First-principles data

Task: estimate the DFT (r2SCAN) result for Te on a lattice site (Te_Ge) in germanium.
Answer: r_min(Te–Ge), charge state q = +1 2.69 angstrom, distance of the Te atom from the lattice site, charge +1 0.03 angstrom, r_min(Te–Ge), charge state q = 0 2.68 angstrom and distance of the Te atom from the lattice site, charge 0 0.37 angstrom